formula	case	theory	remark	result
a free-standing (011) film of 6 cation layers cut from polar orthorhombic (Pca21) HfO2	polar axis c, with 1 × (F⁻ added on the positive face and O replaced by F on the negative face) per 37 Å² cell	r2SCAN+rVV10	not checked against measurements	effective coordination number in cation layer 1, counted from the positively polarized surface 5.5; effective coordination number in cation layer 2, counted from the positively polarized surface 6.5; effective coordination number in cation layer 3, counted from the positively polarized surface 6.8; effective coordination number in cation layer 4, counted from the positively polarized surface 6.6; effective coordination number in cation layer 5, counted from the positively polarized surface 6.8; effective coordination number in cation layer 6, counted from the positively polarized surface 5.3
slab model of the orthorhombic Pca21 ZrO₂ (001) surface (free-standing, 6 cation layers)	polar direction [001], H₂O taken up on top and bottom (4 each per 27 Å² cell), faces identified by the polarization of the freshly cut slab	r2SCAN+rVV10	not checked against measurements; the film left that phase as it relaxed, and what it became depends on the search	effective coordination number in cation layer 1, counted from the positively polarized surface 6.7; effective coordination number in cation layer 2, counted from the positively polarized surface 6.7; effective coordination number in cation layer 3, counted from the positively polarized surface 6.7; effective coordination number in cation layer 4, counted from the positively polarized surface 6.7; effective coordination number in cation layer 5, counted from the positively polarized surface 6.7; effective coordination number in cation layer 6, counted from the positively polarized surface 6.8
10-cation-layer free-standing (100) slab of α-PbO₂-structured SnO₂ (Pbcn)	Miller indices referred to a 4.7 × 5.7 × 5.2 Å cell, clean surface	r2SCAN+rVV10	not checked against measurements	effective coordination number (ECoN) of cation layer 1, counted from the surface (average of the two surfaces) 4.9; effective coordination number (ECoN) of cation layer 2, counted from the surface (average of the two surfaces) 5.9; effective coordination number (ECoN) of cation layer 3, counted from the surface (average of the two surfaces) 6.0; effective coordination number (ECoN) of cation layer 4, counted from the surface (average of the two surfaces) 6.0; effective coordination number (ECoN) of cation layer 5, counted from the surface (average of the two surfaces) 6.0
freestanding (001)-oriented monoclinic Hf₀.₅Zr₀.₅O₂ (P21/c) thin film with a thickness of 6 cation layers	alternating Hf/Zr planes, under +1.5% in-plane biaxial strain, no adsorbates	r2SCAN+rVV10	not checked against measurements	ECN of cation layer 1 from the higher-vacuum-level face 4.9; ECN of cation layer 2 from the higher-vacuum-level face 6.3; ECN of cation layer 3 from the higher-vacuum-level face 6.6; ECN of cation layer 4 from the higher-vacuum-level face 6.6; ECN of cation layer 5 from the higher-vacuum-level face 6.3; ECN of cation layer 6 from the higher-vacuum-level face 4.9
2-cation-layer unsupported (001) slab of anatase TiO₂ (space group I41/amd)	clean slab	r2SCAN+rVV10	not checked against measurements	effective coordination number (ECoN) of cation layer 1, counted from the surface (average of the two surfaces) 4.0
C2/m β-Ga₂O₃ as a free-standing (001) film of 6 cation layers	indexing cell 12.2 × 3.0 × 5.8 Å, biaxial strain: -2%, adsorbates: none	r2SCAN+rVV10	not checked against measurements	effective coordination number (ECoN) of cation layer 1, counted from the surface (average of the two surfaces) 3.9; effective coordination number (ECoN) of cation layer 2, counted from the surface (average of the two surfaces) 4.4; effective coordination number (ECoN) of cation layer 3, counted from the surface (average of the two surfaces) 4.9
unsupported w-AlN(0001) film (P6_3mc, 6 cation layers)	2×2 in-plane supercell, A = 33 Å², 4 OH⁻ added to the positive termination and an equal number of H⁺ to the negative one	r2SCAN+rVV10	not checked against measurements	effective coordination number in cation layer 1, counted from the positively polarized surface 5.3; effective coordination number in cation layer 2, counted from the positively polarized surface 3.9; effective coordination number in cation layer 3, counted from the positively polarized surface 4.0; effective coordination number in cation layer 4, counted from the positively polarized surface 4.0; effective coordination number in cation layer 5, counted from the positively polarized surface 4.0; effective coordination number in cation layer 6, counted from the positively polarized surface 4.0
unsupported w-ZnO(0001) film (P6_3mc, 6 cation layers)	2×2 supercell, 2 F⁻ adsorbed on the positive surface and as many H⁺ on the negative surface per 36 Å² cell	r2SCAN+rVV10	not checked against measurements	effective coordination number in cation layer 1, counted from the positively polarized surface 4.3; effective coordination number in cation layer 2, counted from the positively polarized surface 4.0; effective coordination number in cation layer 3, counted from the positively polarized surface 4.0; effective coordination number in cation layer 4, counted from the positively polarized surface 4.0; effective coordination number in cation layer 5, counted from the positively polarized surface 4.0; effective coordination number in cation layer 6, counted from the positively polarized surface 3.8
unsupported w-GaN(11-20) film (P6_3mc, 10 cation layers)	HCl uptake: 1 per 29 Å² per face	r2SCAN+rVV10	not checked against measurements	effective coordination number (ECoN) of cation layer 1, counted from the surface (average of the two surfaces) 3.4; effective coordination number (ECoN) of cation layer 2, counted from the surface (average of the two surfaces) 4.0; effective coordination number (ECoN) of cation layer 3, counted from the surface (average of the two surfaces) 4.0; effective coordination number (ECoN) of cation layer 4, counted from the surface (average of the two surfaces) 4.0; effective coordination number (ECoN) of cation layer 5, counted from the surface (average of the two surfaces) 4.0
a free-standing (001) film of 8 cation layers cut from θ (C2/m) Al2O3	indexed on a 11.8 × 2.9 × 5.6 Å cell, bare	r2SCAN+rVV10	not checked against measurements	effective coordination number (ECoN) of cation layer 1, counted from the surface (average of the two surfaces) 4.0; effective coordination number (ECoN) of cation layer 2, counted from the surface (average of the two surfaces) 4.9; effective coordination number (ECoN) of cation layer 3, counted from the surface (average of the two surfaces) 4.9; effective coordination number (ECoN) of cation layer 4, counted from the surface (average of the two surfaces) 4.9
a free-standing (110) film of 7 cation layers cut from cubic (fluorite, Fm-3m) CeO2	bare	r2SCAN+rVV10	not checked against measurements	effective coordination number (ECoN) of cation layer 1, counted from the surface (average of the two surfaces) 5.9; effective coordination number (ECoN) of cation layer 2, counted from the surface (average of the two surfaces) 7.9; effective coordination number (ECoN) of cation layer 3, counted from the surface (average of the two surfaces) 8.0; effective coordination number (ECoN) of cation layer 4, counted from the surface (average of the two surfaces) 8.0
a free-standing (100) film of 8 cation layers cut from rock salt (Fm-3m) MgO	2×2 cell, with 2 × (O replaced by NH) on each face per 35 Å² cell	r2SCAN+rVV10	not checked against measurements	effective coordination number (ECoN) of cation layer 1, counted from the surface (average of the two surfaces) 5.0; effective coordination number (ECoN) of cation layer 2, counted from the surface (average of the two surfaces) 5.9; effective coordination number (ECoN) of cation layer 3, counted from the surface (average of the two surfaces) 6.0; effective coordination number (ECoN) of cation layer 4, counted from the surface (average of the two surfaces) 6.0